Calculated properties

crystal; symmetry; case; theory; remark; surface energy σ [J m⁻²]; experiment
(001)-oriented rock-salt RbF surface; Fm-3m; thickness t = 14.0 Å; PBEsol+D3(BJ); -; 0.43; -
(010)-oriented NiPtZr2 surface; Amm2; thickness t = 6.7 Å; vdW-DF-cx; doubtful: it includes the strain energy of another functional's geometry; 2.29; -
(010)-oriented MnP-type PtSi surface; -; thickness t = 5.4 Å; SevenNet-l3i5 (machine-learned potential); -; 1.35; -
(11-20)-oriented TaP surface; P-6m2; thickness t = 9.9 Å; PET-OMAD-S (machine-learned potential); -; 2.60; -
(0001)-oriented Cu3InO2 surface; R-3m; thickness t = 13.0 Å; GGA-PBEsol; -; 0.09; -
(001)-oriented NaCl-type CaS surface; -; thickness t = 8.5 Å; GGA-PBEsol; -; 0.50; -
(11-20)-oriented ordered Ta0.5Nb0.5N surface; P-6m2; thickness t = 5.9 Å; PET-OMat-S (machine-learned potential); -; 2.18; -
(100)-oriented rutile VO2 surface; P42/mnm; thickness t = 9.1 Å; revPBE; doubtful: it includes the strain energy of another functional's geometry; 0.42; -
Li2GaPTe; P4/mmm; (110) surface, 7.7 Å film; GGA-PBEsol; doubtful: it includes the strain energy of another functional's geometry; 0.45; -
(110)-oriented L10 FeNi surface; -; thickness t = 10.5 Å; r²SCAN; doubtful: it includes the strain energy of another functional's geometry; 2.58; -
HfTiO4; P21; (001) surface, 15.2 Å film; GGA-PBEsol; -; 2.77; -
(100)-oriented PtTiSi2 surface; Pmn21; thickness t = 4.0 Å; PET-MAD-S 1.6 (machine-learned potential); -; 1.30; -
(001)-oriented AlGaInN3 surface; P21; thickness t = 14.6 Å; LDA; -; 2.21; -
Li3Cl2I; I4/mmm; (110) surface, 13.7 Å film; GGA-PBEsol; -; 0.04; -
galena (PbS); -; (001) slab, thickness t = 12.0 Å; GGA-PBEsol; -; 0.24; -
(001)-oriented rock-salt NbC surface; -; thickness t = 6.7 Å; GGA-PBE; -; 1.45; NbC (Fm-3m): mean surface energy = 2.35 J/m²